Simulation summary

Ca2Lu2O5 in P4/mmm
functional: HSE06 hybrid DFT
V/N: 15.3 Å³/atom

Hf4CB in I4_1md, tetragonal
functional: r2SCAN meta-GGA
V/N: 17.1 Å³/atom

In2Ga2BAs5 in R3m, rhombohedral, -4.5% (0001) biaxial strain
functional: r2SCAN meta-GGA
strain component in the direction normal to (0001): 2.196 %

Nb5W4Co intermetallic in P4/mmm, tetragonal, +1.5% (100) biaxial strain
functional: HSE06 hybrid DFT
remark: not the ground state; doubtful
density of states within about 0.2 eV of the Fermi energy: 0.510 states/eV per atom
total energy per atom referenced to zero strain: 9.824 meV/atom
avg. in-plane stress (+ = tension): 6.051 GPa

Pb3Zn3S2Se4 in Cm, monoclinic
functional: HSE06 hybrid DFT
theoretical density: 5.719 g cm⁻³
avg. NN distance rNN: 2.515 Å
cell parameter a: 15.82 Å
lattice parameter b: 4.110 Å
c-axis lattice parameter: 10.70 Å
conventional-cell β: 90.55 °

K5PtAgO2 (potassium platinum silver oxide) in P4/mmm, tetragonal
functional: MACE-MPA-0 (machine-learned potential)
formation energy per atom: -0.76 eV per atom

NbRhAu intermetallic in I4mm, tetragonal
functional: HSE06 hybrid DFT
density of states within about 0.2 eV of the Fermi energy: 0.456 states/eV per atom
avg. Fermi velocity vF: 4.685 10⁵ m/s

Eu3Bi2 intermetallic in R-3c, rhombohedral
functional: PBEsol+SOC
net magnetization: 4.18 Bohr magnetons per atom